{"compound": "SiH3(N(CC(F)(F)F)CC(F)(F)F), 200 °C", "method": "B3LYP-D3(BJ) energies with OrbMol vibrations in transition-state theory and a hole-coating simulation", "log₁₀ of the slower surface's fractional coverage θ_slow": -0.86}
{"compound": "SiH2(NMe2)(NEt2), 120 °C", "method": "B3LYP-D3(BJ) energies with OrbMol vibrations in transition-state theory and a hole-coating simulation", "log₁₀ of the slower surface's fractional coverage θ_slow": -9.54}